DFT results

crystal & system & functional & remark & result \\
\hline
C on O's site with added H near the interface of amorphous Al2O3 on β-Ga2O3(-201) & 3.4 Å on the β-Ga₂O₃ side of interface 1 & r2SCAN & one site in one model; the same calculation in HSE06 missed its lab check & transition level above valence band of β-Ga2O3 (+1/-1) 1.82 eV \\
vacant oxygen site near the boundary between amorphous SiO₂ and the (2̄01) face of β-phase Ga₂O₃ & at a depth of 3.0 Å in amorphous SiO₂ from interface 1, 2-fold coordinated by Si & HSE06 & one site in one model; a metastable level; this method missed its lab check & transition level above valence band of β-Ga2O3 (+1/0) 1.52 eV; transition level below conduction band of β-Ga2O3 (+1/0) 2.67 eV; transition level above valence band of amorphous SiO2 (+1/0) 2.29 eV; transition level below conduction band of amorphous SiO2 (+1/0) 5.18 eV \\